First-principles data

Calculations on Rb2AsF6 (space group Fm-3m) with DFT (r2SCAN) yield a number of electrons in occupied 4p states per Rb atom of 6.0, an occupied Rb 4p band center relative to the valence band maximum of -10.60 eV, a number of electrons in occupied 4s states per As atom of 1.3, an occupied As 4s band center relative to the valence band maximum of -9.16 eV, a number of electrons in occupied 4p states per As atom of 1.1 and an occupied As 4p band center relative to the valence band maximum of -7.76 eV. With DFT (r2SCAN), we obtain for CrRu6Ir2 (space group C2/m) a number of electrons in occupied 3d states per Cr atom of 5.0, an occupied Cr 3d band centre relative to EF of -2.20 eV, a number of electrons in occupied 4d states per Ru atom of 7.2, an occupied Ru 4d band centre relative to EF of -3.30 eV, a number of electrons in occupied 5d states per Ir atom of 7.8 and an occupied Ir 5d band centre relative to EF of -3.92 eV. Calculations on BeF2 (space group P6222) with DFT (r2SCAN) yield a number of electrons in occupied 2p states per F atom of 5.6 and an occupied F 2p band center relative to the valence band maximum of -1.74 eV. With r2SCAN+U, we obtain for Rb4PbCu3F12 (space group Im-3m) a number of electrons in occupied 4p states per Rb atom of 6.0, an occupied Rb 4p band center relative to the valence band maximum of -9.02 eV, a number of electrons in occupied 6s states per Pb atom of 1.8, an occupied Pb 6s band center relative to the valence band maximum of -5.51 eV, a number of electrons in occupied 6p states per Pb atom of 0.7 and an occupied Pb 6p band center relative to the valence band maximum of -5.55 eV. Calculations on LaYNi3 (space group Cmcm) with DFT (r2SCAN) yield a number of electrons in occupied 5d states per La atom of 2.3, an occupied La 5d band centre relative to EF of -2.52 eV, a number of electrons in occupied 4f states per La atom of 0.2, an occupied La 4f band centre relative to EF of -1.91 eV, a number of electrons in occupied 4d states per Y atom of 2.1 and an occupied Y 4d band centre relative to EF of -2.07 eV. With DFT (r2SCAN), we obtain for CaCu3Ru4O12 (space group Im-3) a number of electrons in occupied 3d states per Cu atom of 9.2, an occupied Cu 3d band centre relative to EF of -3.28 eV, a number of electrons in occupied 4d states per Ru atom of 6.0, an occupied Ru 4d band centre relative to EF of -3.80 eV, a number of electrons in occupied 2p states per O atom of 5.0 and an occupied O 2p band centre relative to EF of -5.13 eV. With DFT (r2SCAN), we obtain for 6H-Ba4Sb2O9 a number of electrons in occupied 2p states per O atom of 5.2 and an occupied O 2p band center relative to the valence band maximum of -1.56 eV. Calculations on GaAm3O6 (space group Cmc21) with DFT (r2SCAN) yield a number of electrons in occupied 4s states per Ga atom of 0.5, an occupied Ga 4s band center relative to the valence band maximum of -7.49 eV, a number of electrons in occupied 4p states per Ga atom of 0.8, an occupied Ga 4p band center relative to the valence band maximum of -5.37 eV, a number of electrons in occupied 6d states per Am atom of 1.1 and an occupied Am 6d band center relative to the valence band maximum of -4.77 eV. Calculations on SnSb3 (space group Pmm2) with r2SCAN+rVV10 yield a number of electrons in occupied 5p states per Sb atom of 3.2 and an occupied Sb 5p band centre relative to EF of -3.15 eV. Calculations on CsZnPO4 (space group Pnma) with DFT (r2SCAN) yield a number of electrons in occupied 2p states per O atom of 5.2 and an occupied O 2p band center relative to the valence band maximum of -2.59 eV. With DFT (r2SCAN), we obtain for PtAuZn2 (space group I4/mmm) a number of electrons in occupied 5d states per Pt atom of 9.3, an occupied Pt 5d band centre relative to EF of -3.65 eV, a number of electrons in occupied 5d states per Au atom of 9.7, an occupied Au 5d band centre relative to EF of -5.57 eV, a number of electrons in occupied 3d states per Zn atom of 10 and an occupied Zn 3d band centre relative to EF of -7.93 eV. Calculations on Sc2IrAuC (space group P4/mmm) with DFT (r2SCAN) yield a number of electrons in occupied 3d states per Sc atom of 1.8, an occupied Sc 3d band centre relative to EF of -2.92 eV, a number of electrons in occupied 5d states per Ir atom of 7.6, an occupied Ir 5d band centre relative to EF of -3.61 eV, a number of electrons in occupied 5d states per Au atom of 9.6 and an occupied Au 5d band centre relative to EF of -4.88 eV. With DFT (r2SCAN), we obtain for Sc2Pt3Cu2 (space group C2/m) a number of electrons in occupied 3d states per Sc atom of 1.8, an occupied Sc 3d band centre relative to EF of -3.03 eV, a number of electrons in occupied 5d states per Pt atom of 9.1, an occupied Pt 5d band centre relative to EF of -3.51 eV, a number of electrons in occupied 3d states per Cu atom of 9.8 and an occupied Cu 3d band centre relative to EF of -2.67 eV. With DFT (r2SCAN), we obtain for HfPd7Ge2 (space group I4/mmm) a number of electrons in occupied 4p states per Ge atom of 2.8 and an occupied Ge 4p band centre relative to EF of -4.27 eV. Calculations on BaLa5Se8 (space group I-4) with r2SCAN+rVV10 yield a number of electrons in occupied 5p states per Ba atom of 6.0, an occupied Ba 5p band centre relative to EF of -14.31 eV, a number of electrons in occupied 5d states per La atom of 1.8, a number of electrons in occupied 4f states per La atom of 0.2, an occupied La 4f band centre relative to EF of -3.11 eV and a number of electrons in occupied 4p states per Se atom of 4.7. Calculations on SrPdIn2Ge (space group I4mm) with DFT (r2SCAN) yield a number of electrons in occupied 4d states per Pd atom of 9.4, an occupied Pd 4d band centre relative to EF of -3.22 eV, a number of electrons in occupied 5s states per In atom of 1.2, an occupied In 5s band centre relative to EF of -5.61 eV, a number of electrons in occupied 5p states per In atom of 2.1 and an occupied In 5p band centre relative to EF of -3.29 eV.